Simulation summary

an O vacancy in amorphous In-Ga-Mg oxide (In:Ga:Mg = 1:1:1); DD-PBE0 (remark: a learned potential made the glass; not checked against measurements; in r2SCAN it would probably ionise first at most sites; a larger cell would probably lower r2SCAN's barrier at most sites); standard deviation across sites of the minimum activation energy for a single vacancy jump, in the 0 charge state 0.43 eV
amorphous Ga2O3 containing an O_i defect; HISS (remark: a learned potential made the glass; not checked against measurements; a lower hop is often missed); standard deviation over sites of the lowest single-hop barrier (charge -2, the spare oxide ion moves on) 0.47 eV
interstitial O in amorphous In-Ga-Zn oxide (In:Ga:Zn = 3:2:1); DD-PBE0 (remark: a learned potential made the glass; not checked against measurements; it may sooner change its charge at most sites; a lower hop is often missed); standard deviation over sites of the lowest single-hop barrier (charge 0, the O-O bond passes to another pair of O) 0.30 eV
amorphous indium gallium tin oxide (In:Ga:Sn = 1:1:1 in atomic ratio) with interstitial hydrogen; HISS (remark: a learned potential made the glass; not checked against measurements); standard deviation over sites of the lowest single-hop barrier for proton transfer to another O, charge +1 0.42 eV
one H atom captured by and sitting in an O vacancy of amorphous SnO2; HSE06 (remark: a learned potential made the glass; not checked against measurements; in r2SCAN it would probably ionise first at some sites); SD over sites of the lowest one-hop barrier from H on a metal to a hydroxyl, charge state +1 0.50 eV; σ of the lowest single-hop Em over sites (H transfer from metal to metal, charge +1) 0.81 eV
interstitial H in amorphous In-Mg-Zn oxide (In:Mg:Zn = 3:1:2); HSE06 (remark: a learned potential made the glass; not checked against measurements; in r2SCAN it would probably ionise first at some sites); σ of the lowest single-hop Em over sites (H transfer from metal to metal, charge -1) 0.35 eV
oxygen vacancy (V_O) in amorphous indium niobium oxide with In:Nb = 5:1; DD-PBE0 (remark: a learned potential made the glass; not checked against measurements; only 5 of 12 sites gave a value; in r2SCAN it would probably ionise first at most sites; a larger cell would probably lower r2SCAN's barrier at most sites); standard deviation across sites of the minimum activation energy for a single vacancy jump, in the 0 charge state 0.34 eV
F_i defect in amorphous In-Zn oxide, cation ratio In:Zn = 2:1; r2SCAN (remark: a learned potential made the glass; not checked against measurements; a lower hop is often missed; one hop doesn't show how mobile it is); σ(Ea) over sites, lowest single hop of F, q = -1 0.43 eV
F on O's site in amorphous In-Ga-Zn oxide (In:Ga:Zn = 5:1:6); HSE06 (remark: a learned potential made the glass; not checked against measurements; a lower hop is often missed; one hop doesn't show how mobile it is); σ(Ea) over sites, lowest single hop of F, q = +1 0.56 eV
oxygen vacancy in amorphous indium–tin–zinc oxide (In:Sn:Zn atomic ratio 1:1:1); DD-PBE0 (remark: a learned potential made the glass; not checked against measurements); standard deviation across sites of the minimum activation energy for a single vacancy jump, in the +2 charge state 0.32 eV
oxygen vacancy (V_O) in amorphous indium lanthanum oxide with In:La = 5:1; DD-PBE0 (remark: a learned potential made the glass; not checked against measurements; only 4 of 12 sites gave a value; in r2SCAN it would probably ionise first at most sites; a larger cell would probably lower r2SCAN's barrier at most sites); standard deviation across sites of the minimum activation energy for a single vacancy jump, in the 0 charge state 0.79 eV
O_i defect in amorphous In-Ga oxide, cation ratio In:Ga = 3:1; HSE06 (relaxed in HSE06) (remark: a learned potential made the glass; not checked against measurements; it may sooner change its charge at some sites; a lower hop is often missed); standard deviation over sites of the lowest single-hop barrier (charge -2, the spare oxide ion moves on) 0.33 eV
an O vacancy in amorphous Sn-Zn oxide (Sn:Zn = 1:1); HISS (remark: a learned potential made the glass; not checked against measurements); standard deviation across sites of the minimum activation energy for a single vacancy jump, in the +2 charge state 0.31 eV
an O vacancy holding one H in amorphous In2O3 (in cells of 150 atoms); HISS (remark: a learned potential made the glass; not checked against measurements; in r2SCAN it would probably ionise first at most sites); σ of the lowest single-hop Em over sites (H transfer from metal to metal, charge +1) 0.63 eV
Cl on O's site in amorphous In-Ga-Zn oxide (In:Ga:Zn = 4:1:1); HISS (remark: a learned potential made the glass; not checked against measurements; a lower hop is often missed; one hop doesn't show how mobile it is; the sites that gave a value needn't be typical); σ(Ea) over sites, lowest single hop of Cl, q = +1 0.69 eV